DFT results

PET-OMat-S (machine-learned potential) run on ordered Sc0.5Ga0.5N [Pmn21] finished: volume = 13 Å³/atom
PET-MAD-S 1.6 (machine-learned potential) run on Al3Ga2P4Sb [Cm] finished: volume = 22 Å³/atom